Within PET-MAD-S 1.6 (machine-learned potential), Rb₂SiH₅F [I4mm, no. 107] is found to have a volume per atom of 15.4 Å³ per atom.

HfZr₃Co₄Fe₄In₄ [P4̄3m, no. 215] was studied in r2SCAN meta-GGA, where its heat of formation equals -0.04 eV atom⁻¹.

CuNbS₃ [P2₁/m, no. 11] was studied in r2SCAN+rVV10 (remark: doubtful: it includes the strain energy of another functional's geometry), where its heat of formation equals -0.80 eV atom⁻¹.

Ba₂TlNbO₆ [Fm3̄m, no. 225] was studied in MACE-MPA-0 (machine-learned potential), where its volume per atom equals 15.7 Å³ per atom.

BaCu4P2 [R-3m] was studied in PET-OMat-S (machine-learned potential), where its c44 equals 30.75 GPa, its Poisson's ratio (Hill) equals 0.360, its polycrystalline longitudinal elastic wave velocity vl equals 4.370 km s⁻¹, its S-wave velocity of the polycrystalline material equals 2.046 km s⁻¹ and its Debye temperature from elastic constants equals 267.7 K.

Within r2SCAN meta-GGA, Hf₃IrCu₂Al₃ [P6̄2m, no. 189] (under 12 GPa pressure) is found to have a volume per atom of 15.3 Å³ per atom.

C₉H₅N [P1̄, no. 2] (under 3 GPa pressure) was studied in r2SCAN+D4 (remark: doubtful), where its effective mass of electrons equals 1.80 m_0.

ZnHgSSe [P3m1, no. 156] ((101̄0)-plane biaxial strain: -3%) was studied in Stillinger-Weber (force field), where its lowest optical phonon frequency at Γ (imaginary shown as negative) equals 67.44 cm⁻¹.

Sr₂W₃O₈ [C2/m, no. 12] ((010)-plane biaxial strain: -3.6%) was studied in HSE06 hybrid DFT (remark: doubtful), where its calculated electronic band gap equals 0.30 eV.

Ni2AgSn [F-43m] was studied in r2SCAN meta-GGA, where its calculated electronic band gap equals 0.00 eV.

Within MACE-MPA-0 (machine-learned potential), Mg₂DyIn₃ [Cmmm, no. 65] is found to have a VRH shear modulus G of 26.73 GPa, an E_VRH of 67.82 GPa, a Poisson's ratio (Hill) of 0.268, a polycrystalline longitudinal elastic wave velocity vl of 3.636 km s⁻¹, a S-wave velocity of the polycrystalline material of 2.046 km s⁻¹ and a Debye temperature from elastic constants of 234.7 K.

Ta₂Se₃ [P2₁/m, no. 11] ((001)-plane biaxial strain: -3%) was studied in r2SCAN meta-GGA, where its density of states N(E) averaged over approximately EF ± 0.2 eV equals 0.393 states/eV per atom, its E_strained − E_unstrained equals 16.73 meV per atom and its mean in-plane normal stress in the tension-positive convention equals -4.650 GPa.

Within r2SCAN meta-GGA, Ni6Mn5Fe [C2/m] (remark: doubtful: it relaxed to a cell whose proportions differ from the given one's by over 8%) is found to have a density of states N(E) averaged over approximately EF ± 0.4 eV of 0.516 states/eV per atom, a spin polarisation near the Fermi level of -42.53 % and a largest on-site spin moment of 3.763 μ_B.

CsNaI2O6 [Pm] was studied in DFT (PBEsol), where its heat of formation equals -1.04 eV atom⁻¹.

Within r2SCAN meta-GGA, Zr₄Cu₃Ni₅Sn₄ [P4̄3m, no. 215] (keeping the Zr₄Ni₅Ag₃Sn₄ lattice) is found to have a density of states N(E) averaged over approximately EF ± 0.4 eV of 0.356 states/eV per atom.

Within HISS, InGa6Sb7 [R3] is found to have a calculated Eg^dir of 0.946 eV and a mh* (harmonic average over directions) of 0.095 m_0.

Hf₃Si₂N [P3̄m1, no. 164] was studied in HSE06 hybrid DFT (remark: doubtful: it relaxed to a cell whose proportions differ from the given one's by over 8%), where its volume per atom equals 16.3 Å³ per atom.

Within HSE06+D3(BJ), ZrPt₂Se₄Te₂ [Cm, no. 8] is found to have a calculated Eg^dir of 0.679 eV.

Y2HgAl [P4/mmm] was studied in r2SCAN meta-GGA, where its c13 equals 60.73 GPa, its c33 equals 93.36 GPa, its c44 equals 54.79 GPa, its Poisson's ratio (Hill) equals 0.282, its polycrystalline longitudinal elastic wave velocity vl equals 4.122 km s⁻¹ and its S-wave velocity of the polycrystalline material equals 2.270 km s⁻¹.

NbTa₄Mo [C2/m, no. 12] was studied in MACE-MPA-0 (machine-learned potential) (remark: without LO-TO splitting), where its highest phonon wavenumber at q = 0 (without LO–TO splitting) equals 188 cm⁻¹.

Within r2SCAN+rVV10, FeSbO₄ [I4₁/a, no. 88] (under 6 GPa pressure) is found to have a volume per atom of 10.2 Å³ per atom.

Within DFT (PBEsol), ZrTa₂Fe₃ [P4/mmm, no. 123] (antiferromagnetic order between adjacent (100) planes) is found to have a volume per atom of 14.4 Å³ per atom.

Within PET-OMat-S (machine-learned potential), Zr₂W₃Cr [R3̄m, no. 166] is found to have a lowest optical phonon frequency at Γ (imaginary shown as negative) of 131.7 cm⁻¹.

Within DFT (PBEsol), Co₃Ni₃Ge₂Si₄ [Pm, no. 6] is found to have a heat of formation of -0.44 eV atom⁻¹.